First-principles data

| formula | system | theory | remark | result |
|---|---|---|---|---|
| antipolar orthorhombic Pbca HfO2 with a strontium cation fraction of 3.12% and a compensating oxygen-vacancy concentration of 1.56% of O sites | in-plane lattice fixed to the polar phase's (001) plane at +2% biaxial strain, most stable orientation of this phase, one Hf31SrO63 special quasirandom structure | r²SCAN+rVV10 | - | ECN of Sr 6.3; average bond length of Sr 2.480 Å; ECN of Hf 6.7; average bond length of Hf 2.140 Å; ECN of O 3.4; average bond length of O 2.140 Å |
| antipolar orthorhombic Pbca HfO2 with a strontium cation fraction of 6.25% and a compensating oxygen-vacancy concentration of 3.12% of O sites | in-plane lattice fixed to the polar phase's (111) plane at 0% biaxial strain, most stable orientation of this phase, one Hf30Sr2O62 special quasirandom structure | r²SCAN+rVV10 | - | ECN of Sr 7.1; average bond length of Sr 2.517 Å; ECN of Hf 6.6; average bond length of Hf 2.127 Å; ECN of O 3.3; average bond length of O 2.129 Å |
| tetragonal (P42/nmc) Hf0.5Zr0.5O2 co-doped with 3.12 at.% Sr and 6.25 at.% Ta (cation basis) | no applied stress, one SQS realization with cell contents Zr15Hf14Ta2SrO64 | r²SCAN+rVV10 | the tetragonal cell is distorted, and is tetragonal only on average | ECN of Sr 7.9; average bond length of Sr 2.434 Å; ECN of O 3.3; average bond length of O 2.138 Å |